Al2GaInO6 (Cm), uniaxially strained by -0.5% along [100] by PBE (remark: doubtful) -> directionally averaged hole effective mass (harmonic mean) 4.103 m_e